Calculated properties

With HSE06, we obtain for a neutral Na vacancy (8-fold site) in Na16Ba6N (Im-3m) (46-atom cell, from the pure elements) (remark: doubtful: it includes the strain energy of another functional's geometry) an energy of formation of 0.42 eV.
Calculations on the Fe-Pt-Ni compound Fe$_4$Pt$_3$Ni (No. 123) with SCAN+rVV10 yield a N(E) within ~0.4 eV of E$_F$ of 0.670 states/eV per atom, a spin polarisation near the Fermi level of -57.98 % and a largest atomic spin magnetic moment of 3.244 μB.
With LDA, we obtain for the (110) surface of Ca4YIn5 (P4/mmm) (10.7 Å film) (remark: doubtful) a N(E) within ~0.2 eV of E$_F$ of 0.702 states/eV per atom.
Calculations on the (010) surface of FeBi$_2$F$_8$ (iron bismuth fluoride) (No. 12) (11.0 Å thick) with HISS yield a calculated energy band gap of 4.19 eV.